{"compound": "K3Sb", "space_group": "P63/mmc", "method": "PET-OMAD-S (machine-learned potential)", "bulk modulus B [GPa]": 12}
{"compound": "Sn2SSe", "space_group": "P21/m", "method": "LDA", "remark": "doubtful", "mh* (harmonic average over directions) [m₀]": 0.412}